Computed values

r2SCAN molecular dynamics run on pristine Mo(110), one impact of a neutral 25 eV Cl atom, incident along the normal, aimed at a point 0.1 Å from the highest Mo atom, on a line that passes 0.10 Å from Mo at the top and 1.47 Å from Mo 2.1 Å below the top, slab at 0 K (remark: not checked against measurements; one trajectory, not a mean) finished: number of ruptured substrate bonds in the final configuration = 0.00
r2SCAN molecular dynamics run on initially bare W(110) after adding 14.2 F per nm², one impact of a neutral 25 eV Ar atom, incident along the normal, aimed at a point 0.1 Å from the highest W atom, on a line that passes 1.27 Å from F 1.6 Å above the top and 1.48 Å from F 1.6 Å above the top, slab at 0 K (remark: not checked against measurements; one trajectory, not a mean) finished: number of slab bonds broken and not re-formed between the remaining atoms after relaxation = 1, number of new bonds in the slab between the atoms that remain, after relaxing = 0.00